PdLaSbH in #156 by DFT (r2SCAN) -> CIELAB lightness 65, CIELAB a* (+ red, − green) -4, CIE b* -4, C* (CIELAB color) 6
VCu2 in P6/mmm by DFT (r2SCAN) -> CIELAB lightness 82, CIELAB a* (+ red, − green) 3, CIE b* -2, C* (CIELAB color) 4
GaAuMg4 in #166 by DFT (r2SCAN) -> CIELAB lightness 77, CIELAB a* (+ red, − green) 23, CIE b* -6, C* (CIELAB color) 24
PtNi2FeN in #123 by DFT (r2SCAN) -> CIELAB lightness 78, CIELAB a* (+ red, − green) -2, CIE b* 4, C* (CIELAB color) 5
Cu4Ca3Ge4 in #71 by DFT (r2SCAN) -> CIELAB lightness 73, CIELAB a* (+ red, − green) 1, CIE b* 7, C* (CIELAB color) 7
ScCoSi3 in I4mm by DFT (r2SCAN) -> CIELAB lightness 81, CIELAB a* (+ red, − green) 1, CIE b* 2, C* (CIELAB color) 2
Sn2MgScLa in #119 by DFT (r2SCAN) -> CIELAB lightness 74, CIELAB a* (+ red, − green) 1, CIE b* 6, C* (CIELAB color) 6
Zn6Ag5Pt in #71 by DFT (r2SCAN) -> CIELAB lightness 91, CIELAB a* (+ red, − green) 2, CIE b* 30, C* (CIELAB color) 30
Au7Zn2Ga2 in C2/m by DFT (r2SCAN) -> CIELAB lightness 86, CIELAB a* (+ red, − green) 0.00, CIE b* 4, C* (CIELAB color) 4
ZnCuSc2 in #123 by DFT (r2SCAN) -> CIELAB lightness 70, CIELAB a* (+ red, − green) 4, CIE b* 0.00, C* (CIELAB color) 4
Ti2SbP in #160 by DFT (r2SCAN) -> CIELAB lightness 75, CIELAB a* (+ red, − green) 0.00, CIE b* 2, C* (CIELAB color) 2
Sn4AuRh3Sr2 in #115 by DFT (r2SCAN) -> CIELAB lightness 79, CIELAB a* (+ red, − green) 1, CIE b* 8, C* (CIELAB color) 8